{"formula": "RbInPo", "sg": "Cmcm", "case": "(1 1 0) slab, slab thickness = 8.9 Å", "xc": "LDA", "specific surface energy [J/m2]": 0.45}
{"formula": "ScTiCo2", "case": "(110) film, about 8 Å thick, with Lu for the outermost Sc", "xc": "PBEsol", "DOS within ~0.2 eV of EF [states/eV per atom]": 0.766}